Crystal	Symmetry	Method	Result
ScIr₂O₆	P3̄1m, #162	r2SCAN meta-GGA	width of the transparency window above the lowest plasmon 0.66 eV; spectral width of the hyperbolic region 0.00 eV; metric chroma (C*) 12; L* value 46; a* -5; b* -11
Sc17Ti18N36	C2/m	r2SCAN meta-GGA	width of the transparency window above the lowest plasmon 0.00 eV; metric chroma (C*) 13; L* value 49; a* -9; b* -9; smallest principal value of ħω_p 2.95 eV
Sc17CO6N10	C2/m	r2SCAN meta-GGA	width of the transparency window above the lowest plasmon 0.41 eV; metric chroma (C*) 28; L* value 32; a* 19; b* -21; smallest principal value of ħω_p 3.93 eV
SeS	P4/nmm, #129	r2SCAN+rVV10	width of the transparency window above the lowest plasmon 3.39 eV; spectral width of the hyperbolic region 2.35 eV; metric chroma (C*) 1; L* value 88; a* -1; b* 0.0
Ba₅Bi₆O₁₈	R3m, #160	r2SCAN meta-GGA	width of the transparency window above the lowest plasmon 0.17 eV; spectral width of the hyperbolic region 0.66 eV; metric chroma (C*) 5; L* value 42; a* -1; b* -5
K3C4S	P-3m1	r2SCAN+rVV10	width of the transparency window above the lowest plasmon 1.23 eV; spectral width of the hyperbolic region 1.10 eV; metric chroma (C*) 21; L* value 27; a* 19; b* -10
CaLaC₄	I4₁/amd, #141	r2SCAN meta-GGA	width of the transparency window above the lowest plasmon 0.90 eV; spectral width of the hyperbolic region 0.19 eV; metric chroma (C*) 48; L* value 50; a* 33; b* 34
Ca₉Pd	P3̄1m, #162	r2SCAN meta-GGA	width of the transparency window above the lowest plasmon 0.00 eV; spectral width of the hyperbolic region 0.00 eV; metric chroma (C*) 9; L* value 90; a* -2; b* 9
Li₅MgPd₃GeSb₂	Imm2, #44	r2SCAN+rVV10	width of the transparency window above the lowest plasmon 0.00 eV; spectral width of the hyperbolic region 0.00 eV; metric chroma (C*) 48; L* value 48; a* 45; b* -16
CuAl₂S₄	Fd3̄m, #227	r2SCAN meta-GGA	width of the transparency window above the lowest plasmon 3.00 eV; spectral width of the hyperbolic region 0.00 eV; metric chroma (C*) 16; L* value 33; a* 0.00; b* -16
Sr₃LaO₄	P4/nmm, #129	r2SCAN meta-GGA	width of the transparency window above the lowest plasmon 0.00 eV; spectral width of the hyperbolic region 0.40 eV; metric chroma (C*) 22; L* value 35; a* 19; b* 10
RbB₄N₄	P6̄m2, #187	r2SCAN meta-GGA	width of the transparency window above the lowest plasmon 3.56 eV; spectral width of the hyperbolic region 0.79 eV; metric chroma (C*) 22; L* value 46; a* -2; b* 22